DFT results

Au₅Ba₂Br₁₀Rb₁₃ (I4), distant dopant pair by HSE (remark: doubtful: it includes the strain energy of another functional's geometry) -> interaction energy of the pair (negative for attraction) 0.286 eV